formula & symmetry & theory & result \\
\hline
orthorhombic Ca$_2$Rb$_3$Br$_3$Cl$_4$ & Immm & r2SCAN + spin-orbit coupling & valence spin splitting 0.00 meV; valence spin splitting coefficient α 0.00 eV Å; conduction spin splitting 0.00 meV; conduction spin splitting coefficient α 0.00 eV Å \\
Zr2FePdSb2 & I-42d & r2SCAN + spin-orbit coupling & valence spin splitting 0.00 meV; conduction spin splitting 0.00 meV \\
monoclinic Tl$_2$KCsF$_4$ & P2/m & r2SCAN + spin-orbit coupling & valence spin splitting 0.00 meV; valence spin splitting coefficient α 0.00 eV Å; conduction spin splitting 0.00 meV; conduction spin splitting coefficient α 0.00 eV Å \\
monoclinic LiSH·H$_2$O & C2/m & r2SCAN + spin-orbit coupling & valence spin splitting 0.00 meV; valence spin splitting coefficient α 0.00 eV Å; conduction spin splitting 0.00 meV; conduction spin splitting coefficient α 0.00 eV Å \\
BaS2 & I4/mcm & r2SCAN + spin-orbit coupling & valence spin splitting 0.00 meV; valence spin splitting coefficient α 0.00 eV Å; conduction spin splitting 0.00 meV; conduction spin splitting coefficient α 0.00 eV Å \\
YAuSnSe3 & Pnma & r2SCAN + spin-orbit coupling & valence spin splitting 0.00 meV; valence spin splitting coefficient α 0.00 eV Å; conduction spin splitting 0.00 meV; conduction spin splitting coefficient α 0.00 eV Å \\
tetragonal ZnAs$_2$O$_4$ & P4$_2$/mbc & r2SCAN + spin-orbit coupling & valence spin splitting 0.00 meV; valence spin splitting coefficient α 0.00 eV Å; conduction spin splitting 0.00 meV; conduction spin splitting coefficient α 0.00 eV Å \\
cubic Li$_6$GeI$_8$ & Fm$\bar{3}$m & r2SCAN + spin-orbit coupling & valence spin splitting 0.00 meV; valence spin splitting coefficient α 0.00 eV Å; conduction spin splitting 0.00 meV; conduction spin splitting coefficient α 0.00 eV Å \\
tetragonal VAlO$_4$ & I$\bar{4}$ & r2SCAN + spin-orbit coupling & valence spin splitting 0.00 meV; conduction spin splitting 0.00 meV \\
orthorhombic AuYSrTe$_3$ & Pnma & r2SCAN + spin-orbit coupling & valence spin splitting 0.00 meV; valence spin splitting coefficient α 0.00 eV Å; conduction spin splitting 0.00 meV; conduction spin splitting coefficient α 0.00 eV Å \\
triclinic Ag$_6$SeSF$_2$ & P1 & r2SCAN + spin-orbit coupling & valence spin splitting 32 meV; conduction spin splitting 0.00 meV; conduction spin splitting coefficient α 0.17 eV Å \\
YbTaF7 & P21/m & r2SCAN + spin-orbit coupling & valence spin splitting 0.00 meV; valence spin splitting coefficient α 0.00 eV Å; conduction spin splitting 0.00 meV; conduction spin splitting coefficient α 0.00 eV Å \\
tetragonal MgGeN$_2$ & I$\bar{4}$2d & r2SCAN + spin-orbit coupling & valence spin splitting 0.00 meV; conduction spin splitting 0.00 meV \\
CaSn(PO4)2 & C2/m & r2SCAN + spin-orbit coupling & valence spin splitting 0.00 meV; valence spin splitting coefficient α 0.00 eV Å; conduction spin splitting 0.00 meV; conduction spin splitting coefficient α 0.00 eV Å \\
orthorhombic VF$_5$ & Pnma & r2SCAN + spin-orbit coupling & valence spin splitting 0.00 meV; valence spin splitting coefficient α 0.00 eV Å; conduction spin splitting 0.00 meV; conduction spin splitting coefficient α 0.00 eV Å \\
cubic GaTl$_5$Cl$_8$ & F$\bar{4}$3m & r2SCAN + spin-orbit coupling & valence spin splitting 28 meV; conduction spin splitting 0.00 meV; conduction spin splitting coefficient α 0.08 eV Å \\